At the r2SCAN+rVV10 level, monoclinic InIBr$_{2}$ in C2/m shows an effective mass of electrons of 1.10 m_0.

At the r2SCAN+rVV10 level, monoclinic Na$_{2}$MgSn$_{2}$Se$_{6}$ in C2/m shows an effective mass of electrons of 0.62 m_0.

At the r2SCAN+rVV10 level, monoclinic H$_{6}$TeO$_{6}$ shows an effective mass of electrons of 0.61 m_0.

At the r²SCAN level, Li2CaCeS4 in P2/m shows an effective mass of electrons of 27.00 m_0.

At the r²SCAN level, Y2Mo4O15 in P21/c shows an effective mass of electrons of 4.60 m_0.

At the r²SCAN level, triclinic CsAg$_{3}$F$_{6}$ in P1 shows an effective mass of electrons of 0.86 m_0.

At the r²SCAN level, monoclinic La$_{2}$Ti$_{2}$O$_{5}$Se$_{2}$ in C2/m shows an effective mass of electrons of 1.30 m_0.

At the r2SCAN+U level, spinel MnFe2O4 in Fd-3m shows an effective mass of electrons of 1.70 m_0.

According to r2SCAN+U, triclinic CoV$_{3}$(PO$_{4}$)$_{6}$ in P1 has an effective mass of electrons of 10.00 m_0.

At the r2SCAN+rVV10 level, tetragonal SrAl$_{2}$Te$_{4}$ in P4/nbm shows an effective mass of electrons of 0.30 m_0.

At the r²SCAN level, monoclinic Ba$_{2}$SrTeO$_{6}$ in C2/m shows an effective mass of electrons of 0.50 m_0.

At the r²SCAN level, trigonal Rb$_{3}$BiPu$_{2}$O$_{9}$ in P3m1 shows an effective mass of electrons of 6.00 m_0.